Calculations on KLiSeO4 [Imm2] (Imm2 order) with r²SCAN yield a V/N of 20.5 Å³/atom.